With PBEsol, we obtain for Co2TaN3 (C2/m) an elastic-constant Debye temperature T_D of 488.7 K.
Calculations on Ba4BiTe2Br (I4/mmm) with r2SCAN yield an elastic-constant Debye temperature T_D of 165.6 K.
With vdW-DF-C09, we obtain for NaTaO2 (P6_3/mmc) an elastic-constant Debye temperature T_D of 536.4 K.
With PBEsol, we obtain for Li7Cu (Fmmm) an elastic-constant Debye temperature T_D of 281.8 K.
With rev-vdW-DF2, we obtain for W2CrMn (Fm-3m) (remark: doubtful) an elastic-constant Debye temperature T_D of 401.6 K.
With PBEsol, we obtain for RbBe4As3 (P4/mmm) an elastic-constant Debye temperature T_D of 363.1 K.
With MACE-MPA-0 (machine-learned potential), we obtain for hcp Sn (P63/mmc) an elastic-constant Debye temperature T_D of 90.61 K. In experiments on Sn (phase not stated), the Debye temperature is 195 K (0 K, calorimetric, low-temperature limit).
Calculations on Ti4Ga3Al (Pmm2) (keeping the Zr4Ga3Al lattice) with PBEsol yield an elastic-constant Debye temperature T_D of 338.3 K.